Calculated properties

r²SCAN predicts that monoclinic Ge6 La1 Mn4 (Cm, monoclinic) has an E$_{form}$ of -0.2 eV/atom.
r²SCAN predicts that Cu2FeSiSe4 (I-42m) has an elastic tensor component C$_{11}$ of 96.0 GPa, an elastic tensor component C$_{12}$ of 64.3 GPa, an elastic tensor component C$_{13}$ of 57.7 GPa, an elastic tensor component C$_{33}$ of 93.8 GPa, an elastic tensor component C$_{44}$ of 38.4 GPa and an elastic tensor component C$_{66}$ of 43.1 GPa.